DFT results

## an isolated pair of neutral Kr and In atoms, lowest electronic state found
scalar-relativistic r2SCAN results
highest occupied orbital energy (0.3 Å apart): -3.81 eV
highest occupied orbital energy (0.35 Å apart): -2.51 eV
highest occupied orbital energy (0.4 Å apart): -1.63 eV
highest occupied orbital energy (0.45 Å apart): -3.08 eV
highest occupied orbital energy (0.5 Å apart): -4.00 eV
highest occupied orbital energy (0.6 Å apart): -2.73 eV

## isolated neutral Sc–Hg atom pair, lowest electronic state identified
scalar-relativistic r2SCAN results
highest occupied orbital energy (1.3 Å apart): -3.25 eV
highest occupied orbital energy (1.4 Å apart): -3.27 eV
highest occupied orbital energy (1.5 Å apart): -3.16 eV
highest occupied orbital energy (1.6 Å apart): -4.03 eV
highest occupied orbital energy (1.8 Å apart): -3.74 eV
highest occupied orbital energy (2 Å apart): -3.58 eV

## isolated neutral Zr–Pd atom pair, lowest electronic state identified
scalar-relativistic r2SCAN results
highest occupied orbital energy (0.3 Å apart): -4.64 eV
highest occupied orbital energy (0.35 Å apart): -3.71 eV
highest occupied orbital energy (0.4 Å apart): -2.43 eV
highest occupied orbital energy (0.45 Å apart): -3.80 eV
highest occupied orbital energy (0.5 Å apart): -3.88 eV
highest occupied orbital energy (0.6 Å apart): -3.22 eV

## isolated neutral Cu–Pd atom pair, lowest electronic state identified
scalar-relativistic r2SCAN results
highest occupied orbital energy (2.2 Å apart): -5.13 eV

## isolated neutral Se–Hf atom pair, lowest electronic state identified
scalar-relativistic r2SCAN results
highest occupied orbital energy (1.4 Å apart): -4.13 eV
highest occupied orbital energy (1.5 Å apart): -4.57 eV
highest occupied orbital energy (1.6 Å apart): -4.57 eV
highest occupied orbital energy (1.8 Å apart): -4.63 eV
highest occupied orbital energy (2 Å apart): -4.82 eV
highest occupied orbital energy (2.2 Å apart): -5.04 eV

## an isolated pair of neutral Sc and Ba atoms, lowest electronic state found
scalar-relativistic r2SCAN results
highest occupied orbital energy (1.2 Å apart): -3.23 eV
highest occupied orbital energy (1.3 Å apart): -3.65 eV
highest occupied orbital energy (1.4 Å apart): -3.08 eV
highest occupied orbital energy (1.5 Å apart): -3.14 eV
highest occupied orbital energy (1.6 Å apart): -2.77 eV
highest occupied orbital energy (1.8 Å apart): -2.38 eV

## isolated neutral Cr–Mo atom pair, lowest electronic state identified
scalar-relativistic r2SCAN results
highest occupied orbital energy (1.2 Å apart): -3.81 eV
highest occupied orbital energy (1.3 Å apart): -3.91 eV
highest occupied orbital energy (1.4 Å apart): -4.04 eV
highest occupied orbital energy (1.5 Å apart): -4.19 eV
highest occupied orbital energy (1.6 Å apart): -4.35 eV
highest occupied orbital energy (1.8 Å apart): -4.62 eV

## isolated neutral Cu–Cd atom pair, lowest electronic state identified
scalar-relativistic r2SCAN results
highest occupied orbital energy (0.3 Å apart): -2.71 eV
highest occupied orbital energy (0.35 Å apart): -5.19 eV
highest occupied orbital energy (0.4 Å apart): -6.37 eV
highest occupied orbital energy (0.45 Å apart): -5.49 eV
highest occupied orbital energy (0.5 Å apart): -5.10 eV
highest occupied orbital energy (0.6 Å apart): -4.03 eV

## isolated neutral Y–Nb atom pair, lowest electronic state identified
scalar-relativistic r2SCAN results
highest occupied orbital energy (0.3 Å apart): -4.04 eV
highest occupied orbital energy (0.4 Å apart): -1.31 eV
highest occupied orbital energy (0.45 Å apart): -5.44 eV
highest occupied orbital energy (0.5 Å apart): -5.98 eV
highest occupied orbital energy (0.6 Å apart): -5.89 eV
highest occupied orbital energy (0.7 Å apart): -5.86 eV

## an isolated pair of neutral Ni and Kr atoms, lowest electronic state found
scalar-relativistic r2SCAN results
highest occupied orbital energy (1.2 Å apart): -5.97 eV
highest occupied orbital energy (1.3 Å apart): -5.53 eV
highest occupied orbital energy (1.4 Å apart): -5.14 eV
highest occupied orbital energy (1.5 Å apart): -4.59 eV
highest occupied orbital energy (1.6 Å apart): -4.09 eV
highest occupied orbital energy (1.8 Å apart): -3.43 eV

## isolated neutral Li–V atom pair, lowest electronic state identified
scalar-relativistic r2SCAN results
highest occupied orbital energy (0.7 Å apart): -5.12 eV
highest occupied orbital energy (0.8 Å apart): -4.90 eV
highest occupied orbital energy (0.9 Å apart): -4.74 eV
highest occupied orbital energy (1 Å apart): -4.61 eV
highest occupied orbital energy (1.1 Å apart): -4.06 eV
highest occupied orbital energy (1.2 Å apart): -3.71 eV

## isolated neutral B–Pd atom pair, lowest electronic state identified
scalar-relativistic r2SCAN results
highest occupied orbital energy (0.9 Å apart): -3.92 eV
highest occupied orbital energy (1 Å apart): -4.04 eV
highest occupied orbital energy (1.1 Å apart): -4.17 eV
highest occupied orbital energy (1.2 Å apart): -4.31 eV
highest occupied orbital energy (1.3 Å apart): -4.43 eV
highest occupied orbital energy (1.4 Å apart): -4.53 eV

## isolated neutral Li–Pb atom pair, lowest electronic state identified
scalar-relativistic r2SCAN results
highest occupied orbital energy (0.9 Å apart): -4.62 eV
highest occupied orbital energy (1 Å apart): -4.44 eV
highest occupied orbital energy (1.1 Å apart): -4.29 eV
highest occupied orbital energy (1.2 Å apart): -4.16 eV
highest occupied orbital energy (1.3 Å apart): -4.04 eV
highest occupied orbital energy (1.4 Å apart): -3.93 eV

## isolated neutral N–Mg atom pair, lowest electronic state identified
scalar-relativistic r2SCAN results
highest occupied orbital energy (1.3 Å apart): -4.97 eV
highest occupied orbital energy (1.4 Å apart): -4.98 eV
highest occupied orbital energy (1.5 Å apart): -5.13 eV
highest occupied orbital energy (1.6 Å apart): -4.89 eV
highest occupied orbital energy (1.8 Å apart): -4.48 eV
highest occupied orbital energy (2 Å apart): -4.68 eV

## isolated neutral C–Fe atom pair, lowest electronic state identified
scalar-relativistic r2SCAN results
highest occupied orbital energy (0.1 Å apart): -4.01 eV
highest occupied orbital energy (0.125 Å apart): -3.96 eV
highest occupied orbital energy (0.15 Å apart): -3.90 eV
highest occupied orbital energy (0.2 Å apart): -3.67 eV
highest occupied orbital energy (0.25 Å apart): -3.80 eV
highest occupied orbital energy (0.3 Å apart): -3.83 eV

## isolated neutral Mn–Os atom pair, lowest electronic state identified
scalar-relativistic r2SCAN results
highest occupied orbital energy (1.3 Å apart): -3.75 eV
highest occupied orbital energy (1.4 Å apart): -3.85 eV
highest occupied orbital energy (1.5 Å apart): -3.96 eV
highest occupied orbital energy (1.6 Å apart): -4.06 eV
highest occupied orbital energy (1.8 Å apart): -4.22 eV
highest occupied orbital energy (2 Å apart): -3.96 eV

## isolated neutral Rh–Xe atom pair, lowest electronic state identified
scalar-relativistic r2SCAN results
highest occupied orbital energy (0.8 Å apart): -1.80 eV
highest occupied orbital energy (0.9 Å apart): -1.89 eV
highest occupied orbital energy (1 Å apart): -3.46 eV
highest occupied orbital energy (1.1 Å apart): -4.76 eV
highest occupied orbital energy (1.2 Å apart): -5.58 eV
highest occupied orbital energy (1.3 Å apart): -5.58 eV

## isolated neutral He–Pt atom pair, lowest electronic state identified
scalar-relativistic r2SCAN results
highest occupied orbital energy (2.4 Å apart): -5.27 eV
highest occupied orbital energy (2.6 Å apart): -5.28 eV

## isolated neutral Tc–Hg atom pair, lowest electronic state identified
scalar-relativistic r2SCAN results
highest occupied orbital energy (0.4 Å apart): -3.36 eV
highest occupied orbital energy (0.45 Å apart): -3.62 eV
highest occupied orbital energy (0.5 Å apart): -4.49 eV
highest occupied orbital energy (0.6 Å apart): -4.40 eV
highest occupied orbital energy (0.7 Å apart): -4.21 eV
highest occupied orbital energy (0.8 Å apart): -4.26 eV

## an isolated pair of neutral He and Sn atoms, lowest electronic state found
scalar-relativistic r2SCAN results
highest occupied orbital energy (0.1 Å apart): -5.79 eV
highest occupied orbital energy (0.125 Å apart): -5.83 eV
highest occupied orbital energy (0.15 Å apart): -5.84 eV
highest occupied orbital energy (0.2 Å apart): -5.91 eV
highest occupied orbital energy (0.25 Å apart): -6.17 eV
highest occupied orbital energy (0.3 Å apart): -6.32 eV

## isolated neutral Si–Ca atom pair, lowest electronic state identified
scalar-relativistic r2SCAN results
highest occupied orbital energy (0.15 Å apart): -3.92 eV
highest occupied orbital energy (0.2 Å apart): -3.45 eV
highest occupied orbital energy (0.25 Å apart): -3.43 eV
highest occupied orbital energy (0.3 Å apart): -3.14 eV
highest occupied orbital energy (0.35 Å apart): -4.48 eV
highest occupied orbital energy (0.4 Å apart): -7.05 eV

## isolated neutral C–Cr atom pair, lowest electronic state identified
scalar-relativistic r2SCAN results
highest occupied orbital energy (0.8 Å apart): -3.35 eV
highest occupied orbital energy (0.9 Å apart): -2.99 eV
highest occupied orbital energy (1 Å apart): -2.67 eV
highest occupied orbital energy (1.1 Å apart): -2.74 eV
highest occupied orbital energy (1.2 Å apart): -3.34 eV
highest occupied orbital energy (1.3 Å apart): -3.40 eV

## isolated neutral F–Ga atom pair, lowest electronic state identified
scalar-relativistic r2SCAN results
highest occupied orbital energy (0.15 Å apart): -2.21 eV
highest occupied orbital energy (0.2 Å apart): -2.65 eV
highest occupied orbital energy (0.25 Å apart): -2.89 eV
highest occupied orbital energy (0.3 Å apart): -4.11 eV
highest occupied orbital energy (0.35 Å apart): -4.04 eV
highest occupied orbital energy (0.4 Å apart): -3.72 eV

## isolated neutral Cd–Ba atom pair, lowest electronic state identified
scalar-relativistic r2SCAN results
highest occupied orbital energy (0.8 Å apart): -3.51 eV
highest occupied orbital energy (0.9 Å apart): -2.33 eV
highest occupied orbital energy (1 Å apart): -2.75 eV
highest occupied orbital energy (1.1 Å apart): -3.06 eV
highest occupied orbital energy (1.2 Å apart): -3.22 eV
highest occupied orbital energy (1.3 Å apart): -3.28 eV